Simulation summary

We ran r2SCAN meta-GGA on La8FeCo2 (space group C2/m) and found that its nearest neighbours (La–Co) is 2.39 Å and its nearest neighbours (La–Fe) is 2.63 Å.
When YMg₂Pt₉ intermetallic (space group P4/mmm, #123) is calculated with r2SCAN meta-GGA, the nearest neighbours (Mg–Pt) is 2.76 Å, the nearest neighbours (Pt–Pt) is 2.77 Å and the nearest neighbours (Y–Pt) is 2.82 Å.
We ran r2SCAN+rVV10 on Cs₂SBr₄ (space group I4/mmm, #139) and found that its nearest neighbours (S–Br) is 2.53 Å and its nearest neighbours (Cs–Br) is 3.64 Å.
When LaFeAl₄ intermetallic (space group P2₁/m, #11) is calculated with r2SCAN meta-GGA, the nearest neighbours (Fe–Al) is 2.36 Å, the nearest neighbours (Al–Al) is 2.57 Å and the nearest neighbours (La–Al) is 3.14 Å.
When Pd5Cu (space group Cmmm) is calculated with r2SCAN meta-GGA, the nearest neighbours (Pd–Cu) is 2.70 Å and the nearest neighbours (Pd–Pd) is 2.70 Å.
When sodium indium protactinium bromide (NaIn₂PaBr₈) (space group P2/m, #10) is calculated with r2SCAN+rVV10, the nearest neighbours (Pa–Br) is 2.68 Å, the nearest neighbours (In–Br) is 2.93 Å and the nearest neighbours (Na–Br) is 2.99 Å.
We ran r2SCAN meta-GGA on HfNbRu₂ intermetallic (space group Fm3̄m, #225) and found that its nearest neighbours (Hf–Ru) is 2.77 Å and its nearest neighbours (Nb–Ru) is 2.77 Å.
When Sc₃Pd₃In₂Sn intermetallic (space group Amm2, #38) is calculated with r2SCAN meta-GGA, the nearest neighbours (Pd–Sn) is 2.69 Å, the nearest neighbours (Pd–In) is 2.74 Å and the nearest neighbours (Sc–Pd) is 2.89 Å.
When KRhU2S4 (space group Cmcm) is calculated with r2SCAN meta-GGA, the nearest neighbours (Rh–S) is 2.34 Å, the nearest neighbours (U–S) is 2.70 Å and the nearest neighbours (K–S) is 3.10 Å.
We ran r2SCAN meta-GGA on Rh3In2Se2 (space group R-3m) and found that its nearest neighbours (Rh–Se) is 2.39 Å and its nearest neighbours (Rh–In) is 2.84 Å.
When Sc₃Ag₂In intermetallic (space group P4/mmm, #123) is calculated with r2SCAN meta-GGA, the nearest neighbours (Sc–Ag) is 2.94 Å and the nearest neighbours (Sc–In) is 3.08 Å.
When rubidium lithium protactinium bromide (RbLi₂PaBr₈) (space group C2/m, #12) is calculated with r2SCAN+rVV10, the nearest neighbours (Li–Br) is 2.43 Å, the nearest neighbours (Pa–Br) is 2.70 Å and the nearest neighbours (Rb–Br) is 3.26 Å.
We ran r2SCAN meta-GGA on Sr3Rh2Ga4 (space group C2/m) and found that its nearest neighbours (Rh–Ga) is 2.45 Å, its nearest neighbours (Sr–Rh) is 3.24 Å and its nearest neighbours (Sr–Ga) is 3.25 Å.
We ran r2SCAN meta-GGA on YAg₄Zn₂ intermetallic (space group I4/mmm, #139) and found that its nearest neighbours (Zn–Zn) is 2.62 Å, its nearest neighbours (Ag–Ag) is 2.73 Å and its nearest neighbours (Y–Ag) is 2.98 Å.
We ran r2SCAN+rVV10 on palladium rhodium telluride (Pd₂RhTe₆) (space group C2/m, #12) and found that its nearest neighbours (Rh–Te) is 2.64 Å and its nearest neighbours (Pd–Te) is 2.67 Å.
When La3Cu2Si4 (space group C2/m) is calculated with r2SCAN meta-GGA, the nearest neighbours (Cu–Si) is 2.34 Å and the nearest neighbours (La–Si) is 3.08 Å.
We ran r2SCAN meta-GGA on ordered LaIn₀.₅Ga₀.₅O₃ (space group P2₁/c, #14) and found that its nearest neighbours (Ga–O) is 1.99 Å, its nearest neighbours (In–O) is 2.16 Å and its nearest neighbours (La–O) is 2.40 Å.
We ran r2SCAN meta-GGA on SrTiIrO6 (space group P312) and found that its nearest neighbours (Ir–O) is 1.93 Å, its nearest neighbours (Ti–O) is 1.96 Å and its nearest neighbours (Sr–O) is 2.52 Å.
When Y5Ag2Sb (space group I4/mcm) is calculated with r2SCAN meta-GGA, the nearest neighbours (Y–Ag) is 3.04 Å and the nearest neighbours (Y–Sb) is 3.28 Å.
We ran r2SCAN meta-GGA on scandium gold aluminum carbide (Sc₄AuAlC₂) (space group P6̄m2, #187) and found that its nearest neighbours (Sc–C) is 2.26 Å, its nearest neighbours (Sc–Au) is 2.92 Å and its nearest neighbours (Sc–Al) is 3.11 Å.
When orthorhombic chromium molybdate is calculated with r2SCAN+U, the nearest neighbours (Mo–O) is 1.76 Å and the nearest neighbours (Cr–O) is 1.95 Å.
We ran r2SCAN+rVV10 on Rb3Sc2USe6 (space group C2/m) and found that its nearest neighbours (Sc–Se) is 2.76 Å, its nearest neighbours (U–Se) is 2.92 Å and its nearest neighbours (Rb–Se) is 3.31 Å.
We ran r2SCAN meta-GGA on Ti₃Rh₂Zn intermetallic (space group P4/mmm, #123) and found that its nearest neighbours (Ti–Rh) is 2.66 Å and its nearest neighbours (Ti–Zn) is 2.71 Å.
When UNi₂Al₃ intermetallic (space group P6/mmm, #191) is calculated with r2SCAN meta-GGA, the nearest neighbours (Ni–Al) is 2.51 Å and the nearest neighbours (U–Ni) is 3.00 Å.